Calculated properties

At the LDA level, In4N3As (space group Pmm2) (at 10 GPa) shows an electronic DOS in a window of about ±0.2 eV centered on the Fermi energy of 0.094 states/eV per atom.